{"compound": "Sc2In2S", "space_group": "R-3m", "method": "HSE06", "formation energy from the elements [eV/atom]": -1.00}
{"compound": "InGa3N4", "space_group": "P-4m2", "system": "uniaxial ε_[100] = +2.25%, ε⊥ = 0", "method": "GGA-PBEsol", "E_strained − E_unstrained [meV/atom]": 5.383, "stress along the uniaxial loading direction (positive for tension) [GPa]": 6.796}
{"compound": "Sr2ZnAl6", "space_group": "C2/m", "method": "HSE06", "theoretical band gap [eV]": 0.00}
{"compound": "AcGaF6", "space_group": "R-3m", "system": "P = 8 GPa", "method": "GGA-PBEsol", "volume [Å^3/atom]": 11.9}
{"compound": "Li2TlPO4", "space_group": "I-42m", "method": "r²SCAN", "remark": "without LO-TO splitting", "highest optical phonon frequency at Γ [cm^-1]": 983}
{"compound": "A15 Ta3Au", "system": "+1% (001) biaxial strain, out-of-plane dimension fixed", "method": "r²SCAN", "wavenumber of the lowest-lying optical phonon at the Brillouin zone centre (negative if imaginary) [cm^-1]": 71.84}
{"compound": "Ti8PbGe3", "space_group": "Imm2", "system": "P = 5 GPa", "method": "PET-MAD-S 1.6 (machine-learned potential)", "remark": "without LO-TO splitting", "highest optical phonon frequency at Γ [cm^-1]": 319}
{"compound": "Au2CdI4", "space_group": "P-42m", "system": "using the Ag2CdI4 cell parameters", "method": "DD-RSH-CAM", "theoretical band gap [eV]": 2.56}